DFT-PBEsol gives the (010) surface of In2AsSb (space group Cm) (5.7 Å film) a density of states within about 0.2 eV of the Fermi energy of 0.313 states/eV per atom.